First-principles data

With r2SCAN ΔSCF on r2SCAN+rVV10 geometries, we obtain for a surface Si atom (bonded to 3 Si, and to I of the adsorbate; 0.4 Å below the adsorbate-free surface's top heavy atom; one of 3 alike) beside intact adsorbed TiI4 on unpassivated silicon (100) in the p(2×2) tilted-dimer structure (adsorbed at an areal density of 0.85/nm²) (remark: its lab check passed, but had no case like this; at best metastable, as a reacted form is lower) an initial-state part of the Si 2p3/2 shift (relative to the substrate's own line) of 0.75 eV.